{"compound": "gas-phase ligand exchange Pt(CH3)2(cod) + SiH3N(CH3)2 → Pt(N(CH3)2)(CH3)(cod) + SiH3CH3", "system": "cod: 1,5-cyclooctadiene", "method": "transition-state theory with Eckart tunneling on ωB97M-V//ωB97X-D3(BJ)", "remark": "not checked against measurements", "log10 of the ratio of reaction rate to collision rate at 100 °C in the high-pressure limit": -29.6, "log10 of the ratio of reaction rate to collision rate at 200 °C in the high-pressure limit": -25.1, "log10 of the ratio of reaction rate to collision rate at 300 °C in the high-pressure limit": -22.2, "log10 of the ratio of reaction rate to collision rate at 400 °C in the high-pressure limit": -20.1}
{"compound": "the reaction AlH3Cl* → AlH2Cl* + H* on Al-terminated Ni2Al3(10-11)", "method": "rev-vdW-DF2", "remark": "this method missed its lab check", "barrier height from the adsorbed reactant to the transition state [eV]": 0.40}
{"compound": "bare Ru(0001)", "system": "ordered monolayer of the alcohol C10H5F17O (R-OH → RO* + ½ H2, R = 1H,1H,2H,2H-perfluorodecyl), 2.65 molecules per nm², 1 per cell", "method": "BEEF-vdW on rev-vdW-DF2 geometries", "remark": "not checked against measurements", "reaction energy per molecule relative to the uncoated surface and gas-phase molecules (negative = favorable) [eV]": -1.35, "φ (uncoated substrate) [eV]": 5.24}
{"compound": "aluminum nitride", "system": "Be dopant on an Al site complexed with an Y dopant on an Al site, lowest-energy configuration for each charge state", "method": "HSE", "remark": "not checked against measurements", "trace of the relaxation volume tensor for q = -1, E_F at the VBM [Å3]": 8.5, "relaxation volume ΔV_rel of the -1 charge state, Fermi energy at the conduction band edge [Å3]": 1.5, "strain derivative of the defect formation energy, dE_f/dε, for biaxial tension in the (001) plane, q = -1, E_F at the VBM [meV/%]": -353, "dE_f/dε for uniaxial stress ∥ [100] (ε > 0 in tension, q = -1, E_F = E_VBM, min. over orientations) [meV/%]": -132, "max. dE_f/dε over orientations (uniaxial stress ∥ [100], tensile ε > 0, q = -1, E_F = E_VBM) [meV/%]": -113}
{"compound": "gaseous PtCp(OH)", "system": "name: (cyclopentadienyl)(hydroxo)platinum", "method": "binary-encounter-Bethe (BEB) theory on G0W0 levels//ωB97X-D3(BJ)", "remark": "not checked against measurements", "electron-impact ionization rate constant (Maxwellian EEDF, T_e = 2 eV) [m³/s]": 9.8e-16, "electron-impact ionization rate constant (Maxwellian EEDF, T_e = 3 eV) [m³/s]": 6.4e-15, "electron-impact ionization rate constant (Maxwellian EEDF, T_e = 5 eV) [m³/s]": 3.5e-14, "electron-impact ionization rate constant (Maxwellian EEDF, T_e = 10 eV) [m³/s]": 1.6e-13}
{"compound": "amorphous In-Ga oxide (In:Ga = 1:5)", "system": "Ga atom (bonded to 5 O at 1.84 to 2.27 Å), defect-free, quenched sample 5", "method": "r2SCAN with semicore states", "remark": "such values missed their lab check; a learned potential made the glass; the sign means little, as η is near 1", "NQCC C_Q for Ga-71 [MHz]": -18.7}
{"compound": "the reaction CCHCHC* → 2 CHC* on Ir(100)", "method": "harmonic transition-state theory on optB88-vdW//rev-vdW-DF2", "remark": "the same calculation in rev-vdW-DF2 missed its lab check on barriers", "log10(k_f/s⁻¹) at 200 °C": 0.2, "log10(k_f/s⁻¹) at 300 °C": 2.5, "log10(k_f/s⁻¹) at 400 °C": 4.1, "log10 of the backward rate constant in site⁻¹ s⁻¹ at 300 °C and unit coverages": -1.2}
{"compound": "Ga2O3 with an amorphous structure", "system": "Ga atom (bonded to 5 O at 1.90 to 2.02 Å), pristine structure from quench run 7", "method": "r2SCAN with semicore states", "remark": "such values missed their lab check; a learned potential made the glass", "NQCC C_Q for Ga-71 [MHz]": 15.0}
{"compound": "(0001)-oriented 4H-SiC with all top-layer Si atoms capped 1:1 by H", "system": "F atom (bonded to Si of the surface; one of 2 alike) of reacted ClF3 (split into ClF (with no bond to the surface) and 2 × F (on Si)), adsorbed at an areal density of 1.02/nm²", "method": "PBEsol ΔSCF on r2SCAN+rVV10 geometries", "remark": "not checked against measurements; other products may be lower", "core-level F 1s binding-energy shift relative to F bonded to Cl in gaseous ClF3, a mean over 3 such atoms [eV]": -2.46}
{"compound": "the aqueous cleavage of the Si-N bond of Si(NH2)2(OH)-NHSiH3 (a cluster model of silicon nitride) by HF", "system": "6 further explicit waters, etchant at 1 mol/L, associative path", "method": "LC-ωPBE-D3(BJ)/SMD//B3LYP-D4", "remark": "this method missed its lab check; in ωB97M-V/SMD it lies below a neighboring minimum, so is no barrier from that side", "relative free energy of the H-transfer TS6 with respect to the isolated reactants at 25 °C [kJ/mol]": -40.2}
{"compound": "gaseous SnMe3(NiPr2)", "system": "name: (diisopropylamido)trimethyltin", "method": "ωB97M-V//ωB97X-D3(BJ)", "remark": "the ion is at best metastable", "tin 5p content of the orbital containing the added electron in the relaxed negative ion [%]": 32, "tin 5s content of the orbital containing the added electron in the relaxed negative ion [%]": 18, "nitrogen 2p content of the orbital containing the added electron in the relaxed negative ion [%]": 16, "carbon 2p content of the orbital containing the added electron in the relaxed negative ion [%]": 15, "hydrogen 1s content of the orbital containing the added electron in the relaxed negative ion [%]": 5, "carbon 2s content of the orbital containing the added electron in the relaxed negative ion [%]": 5}
{"compound": "F diffusion along the coincidence interface of Rh(111) with bcc Ta(110)", "system": "commensurate 6:5 supercell, rotated 19.5°, with Ta strained -0.4%/-2.4%", "method": "RPBE", "remark": "the same calculation in r2SCAN missed its lab check; an idealized interface; metastable, as the host can rebuild around the defect", "E_m of the F–vacancy complex on Rh sites, ∥ [1-21] [eV]": 1.29}
{"compound": "regular Si-N bond close to the interface between nitrided SiO2 and polar-face 4H-SiC", "system": "1.6 Å into the amorphous SiO2 from interface 1, the Si face, (0001), of 4H-SiC against nitrided SiO2, total charge 0, reaction: Si-N + H2 → Si-H + H-N", "method": "HSE", "remark": "one path at one site in one model; may include a change elsewhere in the stack; not checked against measurements", "IS energy referenced to the separated reactants, neutral site and gas-phase H2 [eV]": 0.05, "TS energy referenced to the separated reactants, neutral site and gas-phase H2 [eV]": 2.29, "final-state energy on the reaction path, measured from the unreacted neutral site and isolated H2 [eV]": 0.89}
{"compound": "aqueous conversion of [Fe(C6H4O2)(OH)(H2O)2]⁻ (distorted trigonal bipyramidal, quintet, ligand bound by 2 phenolic O) to [Fe(C6H4O2)(OH)]⁻ (trigonal planar, quintet, ligand bound by 2 phenolic O)", "system": "balanced by liquid water; ligand, in any protonation state: catecholate", "method": "LC-ωPBE-D3(BJ)/SMD//B3LYP-D4 with no outer waters", "remark": "not checked against measurements", "standard ΔG at 25 °C [kJ/mol]": -4.0}
{"compound": "Ti-decorated Σ9 (221)[1-10] symmetric tilt grain boundary in bcc Mo", "system": "segregant areal density 1.12 nm^-2", "method": "r²SCAN", "remark": "this method missed its lab check", "segregation energy at the most stable site, relative to the most stable site in bulk Mo (negative = bound) [eV]": -0.29}
{"compound": "gaseous AlMe2(NC4H8)", "system": "name: dimethyl(pyrrolidino)aluminium", "method": "B2GP-PLYP-D3(BJ)//ωB97X-D3(BJ)", "remark": "not checked against measurements; the ion is at best metastable", "AEA [eV]": -0.23, "E(neutral) − E(anion) at the anion's equilibrium geometry [eV]": 0.46}